Computed values

| crystal | case | method | remark | result |
|---|---|---|---|---|
| surface reaction Al(CH3)2Cl* → Al(CH3)2* + Cl* on RhAl (110), Al/Rh-terminated, carrying 5.9 Cl per nm² beforehand | surface cell area 1.01 nm² | harmonic transition-state theory on optB88-vdW//rev-vdW-DF2 | the same calculation in rev-vdW-DF2 missed its lab check on clean surfaces' barriers; the layer rearranges into a higher form than its reference, and a lower one may exist; an adsorbed state may be short-lived; only an estimate, as no saddle converged; may be too fast, as any rise to the separated fragments isn't counted | log10 of the forward rate constant in s⁻¹ (200 °C) 6.7; log10 of the forward rate constant in s⁻¹ (300 °C) 7.9; log10 of the forward rate constant in s⁻¹ (400 °C) 8.8 |
| splitting of CH3N(CH)CH2* into co-products CH3NCH2* and CH* on the (111) face of platinum | - | r2SCAN+rVV10//rev-vdW-DF2 | not checked against measurements | reaction energy (each species adsorbed separately) -0.37 eV |
| the reaction MoCl4* → MoCl3* + Cl* on Mo(321) precovered with 10.8 O per nm² | 1.11 nm² cell | rev-vdW-DF2 | the layer rearranges into a higher form than its reference, and a lower one may exist | Mo-Cl distance in the transition state (breaking bond) 3.03 Å; magnitude of the transition state's imaginary frequency (rigid slab) 135 cm-1; net Bader charge on the adsorbate in the transition state -1.06 e; zero-point correction to the forward barrier -0.02 eV |
| Al(CH3)2Cl adsorbed on Al-terminated RuAl(100) precovered with 1.9 PF3 per nm² | 1.07 nm² cell | rev-vdW-DF2 | an adsorbed state may be short-lived | net Bader charge on the adsorbate -0.29 e; work function change on adsorption -0.10 eV; highest harmonic wavenumber of the adsorbate 3006 cm-1 |
| reaction NiCpN* → Ni(Cp)* + N* on Al-terminated NiAl(100) | - | harmonic transition-state theory on RPBE//rev-vdW-DF2 | - | log10 of the forward rate constant in s⁻¹ (200 °C) 8.3; log10 of the forward rate constant in s⁻¹ (300 °C) 9.1; log10 of the forward rate constant in s⁻¹ (400 °C) 9.6; log10 of the backward rate constant in s⁻¹ (300 °C, per site at unit coverages) -5.3 |
| monoclinic hafnium oxide | (Nb_Hf + C_O) complex, charge +2, spin 1/2, on the O site with 3 Hf at a mean 2.08 Å, about C1 symmetry, nucleus: C with 1 O at 1.40 Å, 1 Nb at 2.02 Å and 1 Hf at 2.30 Å, part of the defect and with the most spin | DD-PBE0 on HSE06 geometries | - | isotropic ¹³C hyperfine coupling a 78.8 MHz; axial ¹³C hyperfine coupling b (A∥ = a + 2b) 57.7 MHz; net spin on the atom (in its Voronoi cell) 0.637 electrons |
| Co(CH2CHCH2)(CO)3* → Co(CH2CHCH)(CO)3* + H* on Co/Si-terminated CoSi(100) with 2.6 preadsorbed CH2CHCH2 per nm² | surface cell area 1.56 nm² | RPBE//rev-vdW-DF2 | the reactant is unbound in this method, so this means little | activation barrier from the adsorbed reactant 0.26 eV |
| fluorinated α-Al2O3(0001), θ(F) = 10.2 nm⁻² | reaction Al(OiPr)3* → Al vacancy + Al(OiPr)3(g) at a top Al atom (originally bonded to 3 F and 3 O), surface: rebuilt, cell area: 1.37 nm² | ωB97M-V//r2SCAN+rVV10 | not checked against measurements; the surface has many rebuilt forms, and lower ones may exist | desorption energy of the etch product 7.44 eV |
| gaseous GaH(AsH3) | name: (arsine)hydridogallium | G0W0@ωB97X-D3(BJ)//ωB97X-D3(BJ) | not checked against measurements | binding energy of occupied level 2 (counted from the highest, with levels of like energy grouped) 10.2 eV; binding energy of occupied level 3 (counted from the highest, with levels of like energy grouped) 13.4 eV; binding energy of occupied level 4 (counted from the highest, with levels of like energy grouped) 13.6 eV; binding energy of occupied level 5 (counted from the highest, with levels of like energy grouped) 13.7 eV; binding energy of occupied level 6 (counted from the highest, with levels of like energy grouped) 21.2 eV; binding energy of occupied level 7 (counted from the highest, with levels of like energy grouped) 25.5 eV |
| SiH2CH3 on Ni/Si-terminated NiSi(111) in the presence of preadsorbed silicon (2.6 × 10¹⁴ atoms/cm²) | surface cell area 1.16 nm² | RPBE//rev-vdW-DF2 | the same calculation in rev-vdW-DF2 missed its lab check on clean surfaces | formation energy (against CH4(g), SiH4(g) and H2(g)) 0.05 eV; change in adsorption energy from the clean surface (positive if weaker) 0.20 eV |
| the fourth transition state in the aqueous cleavage of the Ge-Ge bond of Ge(OH)-Ge at a corner of a ten-atom cage cut from germanium and capped with H, as on a (111) face (a cluster model of germanium) by HF2⁻ | 3 further explicit waters, etchant at 1 mol/L, associative path; at this point: H transfer | ωB97M-V/SMD//B3LYP-D4 | - | intrinsic atomic orbital charge on the central Ge 0.94 e; intrinsic atomic orbital charge on the leaving Ge -0.19 e |
| a-InGaZnO (In:Ga:Zn = 1:3:6) | O atom (bonded to 1 Ga and 2 Zn; 2.62 Å from the defect) at an O vacancy holding two H (charge +2; as one H on metal and a hydroxyl; the missing O was bonded to 1 Ga and 3 Zn; nearest metals Ga at 1.6 Å, Zn at 2.1 Å, Zn at 2.1 Å, Zn at 2.6 Å and In at 3.4 Å) | LAK on r2SCAN geometries | such values missed their lab check; a learned potential made the glass | quadrupole coupling C_Q of ¹⁷O -4.62 MHz |